First-principles data

(110)-oriented GaLa$_{3}$ surface (Pm$\bar{3}$m), outermost layer a half-occupied layer of La, subsurface LaGa by r2SCAN -> tensile surface stress averaged over directions 1.4 N/m
(110)-oriented NbTe$_{4}$ surface (P4/mcc), outermost layer Te, subsurface Te and Nb by r2SCAN+rVV10 -> tensile surface stress averaged over directions -0.2 N/m
(001)-oriented tetragonal ScKRb$_{2}$F$_{6}$ surface, outermost layer a half-occupied layer of Rb, subsurface F by r2SCAN -> tensile surface stress averaged over directions -0.7 N/m
(100)-oriented Zr$_{2}$CN surface (P4/mmm), outermost layer a half-occupied layer of ZrC, subsurface ZrN by r2SCAN -> tensile surface stress averaged over directions 0.9 N/m
(100)-oriented A15 RhNb$_{3}$ surface, outermost layer a half-occupied layer of Nb, subsurface Nb$_{2}$Rh by r2SCAN -> tensile surface stress averaged over directions 2.8 N/m
(100)-oriented InPt$_{4}$Tb surface (F$\bar{4}$3m), outermost layer a half-occupied layer of Tb, subsurface 2 Pt by r2SCAN -> tensile surface stress averaged over directions 2.1 N/m
(001)-oriented ZrSc$_{4}$O surface (C2/c), outermost layer a half-occupied layer of Zr, subsurface Sc by r2SCAN -> tensile surface stress averaged over directions 0.7 N/m
Mg2NbRh3 (P-3m1), (10-10) surface, ending in MgRh over NbRh by r2SCAN -> tensile surface stress averaged over directions 2.2 N/m
ScTi5N4 (C2/m), (11-2) surface, ending in ScTi5N4 over ScTi5N4 by r2SCAN -> tensile surface stress averaged over directions 2.8 N/m
(0001)-oriented Al$_{3}$Zr$_{5}$C surface (P6$_{3}$/mcm), outermost layer a half-occupied layer of Zr$_{2}$C, subsurface Zr$_{3}$Al$_{3}$ by r2SCAN -> tensile surface stress averaged over directions 0.4 N/m
D019 Ti3In (P63/mmc), (10-10) surface, ending in TiIn over 2 Ti by r2SCAN -> tensile surface stress averaged over directions 2.1 N/m
Y2CuZn2 (C2/m), (20-1) surface, ending in Y2Zn over Zn by r2SCAN -> tensile surface stress averaged over directions 1.1 N/m
HoTl3 (Pm-3m), (111) surface, ending in HoTl3 over HoTl3 by r2SCAN -> tensile surface stress averaged over directions 1.8 N/m
(110)-oriented Rh$_{3}$ErSi$_{2}$ surface (Imma), outermost layer a half-occupied layer of Rh, subsurface Si by r2SCAN -> tensile surface stress averaged over directions 1.2 N/m
(10$\bar{1}$)-oriented Nb$_{2}$S$_{3}$ surface (P2$_{1}$/m), outermost layer S, subsurface S and S by r2SCAN -> tensile surface stress averaged over directions 0.5 N/m
(40$\bar{1}$)-oriented V$_{2}$CoSe$_{4}$ surface (C2/m), outermost layer Co$_{0.5}$Se$_{0.5}$ (out of CoSe$_{2}$), subsurface a half-occupied layer of V, a half-occupied layer of Se, a half-occupied layer of Se, a half-occupied layer of V, Co$_{0.5}$Se$_{1.5}$ (out of CoSe$_{2}$) and V by r2SCAN -> tensile surface stress averaged over directions 0.5 N/m
SrIrO4 (Pbcm), (010) surface, ending in half a plane of O over Sr by r2SCAN -> tensile surface stress averaged over directions 0.4 N/m
(001)-oriented Sc$_{5}$GeSe$_{5}$ surface (C2/m), outermost layer a half-occupied layer of Se, subsurface ScSe by r2SCAN -> tensile surface stress averaged over directions 0.4 N/m
(010)-oriented Na$_{3}$POS$_{3}$ surface (Cmc2$_{1}$), outermost layer Na$_{2}$S, subsurface NaS$_{2}$ by r2SCAN -> tensile surface stress averaged over directions 0.2 N/m
ZnPtSbO6 (P-31c), (10-12) surface, ending in 2 O over 2 O and PtSb by r2SCAN -> tensile surface stress averaged over directions 1.7 N/m
(10$\bar{2}$)-oriented Tutton salt Rb$_{2}$Ni(SeO$_{4}$)$_{2}$·6H$_{2}$O surface, outermost layer a half-occupied layer of H, subsurface a half-occupied layer of H and H by r2SCAN+U -> tensile surface stress averaged over directions 0.4 N/m
(001)-oriented IrScSr$_{2}$O$_{6}$ surface (C2/m), outermost layer a half-occupied layer of Sc, subsurface O by r2SCAN -> tensile surface stress averaged over directions -0.3 N/m
(101)-oriented anatase TiO$_{2}$ surface, outermost layer O, subsurface Ti by r2SCAN -> tensile surface stress averaged over directions 1.9 N/m
(110)-oriented Ir$_{2}$La surface (Fd$\bar{3}$m), outermost layer a half-occupied layer of Ir, subsurface LaIr by r2SCAN -> tensile surface stress averaged over directions 1.8 N/m
ThTe (Pm-3m), (110) surface, ending in ThTe over ThTe by r2SCAN+rVV10 -> tensile surface stress averaged over directions 1.2 N/m
(0001)-oriented Mo$_{9}$Se$_{11}$ surface (P6$_{3}$/m), outermost layer Se, subsurface 3 Mo, 3 Se and Mo$_{3}$Se$_{3}$ by r2SCAN -> tensile surface stress averaged over directions 0.1 N/m
(11$\bar{1}$)-oriented C$_{6}$H$_{8}$Ag$_{2}$N$_{4}$O$_{6}$S surface (P$\bar{1}$), outermost layer H (out of AgCHO), subsurface HO (out of HO$_{2}$), a half-occupied layer of H, CNO, a half-occupied layer of H, O (out of HO$_{2}$), AgH, CH$_{2}$N$_{2}$SO, C, AgCO (out of AgCHO) and H by r2SCAN+rVV10 -> tensile surface stress averaged over directions 0.2 N/m
AuSn (P21/m), (001) surface, ending in Au over Sn by r2SCAN -> tensile surface stress averaged over directions 1.0 N/m
BaPt (P63/mmc), (10-11) surface, ending in half a plane of Pt over Ba by r2SCAN -> tensile surface stress averaged over directions 0.1 N/m
(11$\bar{2}$0)-oriented Sn$_{3}$Zr$_{5}$B surface (P6$_{3}$/mcm), outermost layer Zr, subsurface 2 Sn by r2SCAN -> tensile surface stress averaged over directions 1.6 N/m
(001)-oriented Sn$_{5}$Co$_{2}$La$_{4}$ surface (C2/m), outermost layer Sn, subsurface 2 La by r2SCAN -> tensile surface stress averaged over directions 0.3 N/m
(100)-oriented UAsP surface (P4/nmm), outermost layer UAsP, subsurface UAsP by r2SCAN -> tensile surface stress averaged over directions 0.8 N/m